Computed values

tetragonal Hf2Cu2GeSiSb2 (P-4m2, No. 115) | GGA-PBEsol (remark: without LO-TO splitting) | maximum zone-center phonon frequency (no LO-TO splitting): 291 cm-1
Ir7RhNi2 (P3m1), +1.5% uniaxial strain along [0001] | GGA-PBEsol | volume per atom: 13.5 Å3/atom
tetragonal Lu3O4Br (P4/mmm, No. 123) | r²SCAN | average electron effective mass: 0.37 m0
SiP2O7 (P63/m), +2% biaxial strain in the (0001) plane | GGA-PBEsol (remark: doubtful) | orientationally averaged effective hole mass (harmonic average): 1.812 m0
Ti3MoCo2Si3 (Amm2), -2% biaxial strain in the (001) plane | HSE | density of states within about 0.2 eV of the Fermi energy: 0.361 states/eV per atom | energy relative to the unstrained structure: 12.98 meV/atom | half-trace of the in-plane stress tensor (compression negative): -8.067 GPa
tetragonal MgCdTe2 (P4/mmm, No. 123) | r2SCAN+D4 | density of states within about 0.2 eV of the Fermi energy: 0.272 states/eV per atom | mean magnitude of the group velocity on the Fermi surface: 3.707 10⁵ m/s
rhombohedral Mg2YSbO6 (R3, No. 146) | SevenNet-l3i5 (machine-learned potential) | shear modulus (VRH average): 71.84 GPa | E_Hill: 183.4 GPa | C11: 245.7 GPa | C12: 106.0 GPa | C13: 81.57 GPa | C33: 211.1 GPa
cubic CuBGe4N4 (P-43m, No. 215) | CAM-B3LYP | calculated direct gap Eg,dir: 4.544 eV
trigonal Pb2In2S3Po2 (P-3m1, No. 164), +2.4% equibiaxial strain in (0001) | r2SCAN+rVV10 | volume per atom: 29.0 Å3/atom
tetragonal SbGaO2S (P4mm, No. 99) | GGA-PBEsol | orientationally averaged effective hole mass (harmonic average): 0.573 m0 | shear modulus (VRH average): 23.56 GPa | E_Hill: 65.83 GPa | C11: 186.0 GPa | C12: 126.0 GPa
rhombohedral Pb3Zn2STe4 (R3m, No. 160), pressure: 1.5 GPa | HSE | calculated direct gap Eg,dir: 1.382 eV
LuNiZn4 (F-43m) | PET-OMat-S (machine-learned potential) | shear modulus (VRH average): 16.29 GPa | E_Hill: 46.20 GPa | C11: 111.7 GPa | C12: 85.04 GPa | C44: 18.64 GPa | polycrystalline Poisson's ratio ν (Hill average): 0.418
Mg2PdAl (P63/mmc) | HISS | volume per atom: 18.0 Å3/atom
Mn2AlGaGe2 (Imma), spins ferromagnetic | MVS | net magnetization: 0.94 μ_B/atom
trigonal InSeBr (P3m1, No. 156) | SCAN (remark: doubtful: it includes the strain energy of another functional's geometry) | total-energy difference E − E_P63mc: 1.84 meV/atom
tetragonal TaNb9 (P4/mmm, No. 123), -1% equibiaxial strain in (001) | r²SCAN | strain perpendicular to the (001) plane: 1.238 %
tetragonal CoPt3Fe12 (P4/mmm, No. 123) | GGA-PBEsol | net magnetization: 2.22 μ_B/atom
3C-SiC, (111) in-plane biaxial strain of +2%, no out-of-plane cell relaxation | GFN1-xTB (tight binding) | calculated direct gap Eg,dir: 3.712 eV [observed: unstrained SiC (3C, F-43m): smallest direct gap = 6.0 eV (298 K)]
FePd2PtNi4 (Pmmm) | PET-OMat-S (machine-learned potential) (remark: without LO-TO splitting) | maximum zone-center phonon frequency (no LO-TO splitting): 252 cm-1
ScCoZn (Imma), -1% biaxial strain in the (100) plane | GGA-PBEsol | volume per atom: 14.2 Å3/atom
tetragonal Ta2Rh2In (I4/mmm, No. 139) | GGA-PBEsol | volume per atom: 16.6 Å3/atom
Ca3HfTiO7 (I4mm) | PBEsol+U | average electron effective mass: 0.74 m0
trigonal ULa2O6 (P-3m1, No. 164) | GGA-PBEsol | volume per atom: 14.2 Å3/atom
tetragonal Mg2AuInS4 (I-42m, No. 121), +1% equibiaxial strain in (001) | HSE | strain perpendicular to the (001) plane: -1.478 %
WO3 (Pbcn), +2.4% uniaxial strain along [001] | r²SCAN (remark: doubtful) | average electron effective mass: 0.46 m0 [observed: unstrained WO3 (P21/c): electron mass = 0.9 m_e (298 K, approximate value)]
tetragonal AlGaTe2 (P4/nmm, No. 129), -1.5% equibiaxial strain in (001) | GGA-PBEsol (remark: doubtful: the k-mesh, or the interpolation on it, may be too coarse) | density of states within about 0.2 eV of the Fermi energy: 0.434 states/eV per atom
orthorhombic AgAlO2 (Pna21, No. 33), uniaxially strained by +1.5% along [010] | HSE | optical absorption threshold at 10 per micron: 4.978 eV | power reflection coefficient at 589 nm: 9.356 % | 589 nm refractive index: 1.881 | extinction coefficient k at 589 nm: 0.000 | 193 nm refractive index: 2.102 | extinction coefficient k at 193 nm: 0.498
HfZr3Si2C6 (P3m1) | r²SCAN | orientationally averaged effective hole mass (harmonic average): 0.600 m0
Cu2SiSe3 (Cm) | v2-sregTM | density of states within about 0.4 eV of the Fermi energy: 0.132 states/eV per atom
rhombohedral BaHgZn2 (R3m, No. 160) | r2SCAN+SOC | ΔEf: -0.30 eV atom⁻¹
monoclinic Cs4Rb4ZnHgBi4 (C2/m, No. 12) | r²SCAN | average electron effective mass: 0.25 m0
TaNi2 (Fd-3m) | SevenNet-l3i5 (machine-learned potential) | shear modulus (VRH average): 84.05 GPa | E_Hill: 225.6 GPa | C11: 321.0 GPa | C12: 195.8 GPa | C44: 102.4 GPa | polycrystalline Poisson's ratio ν (Hill average): 0.342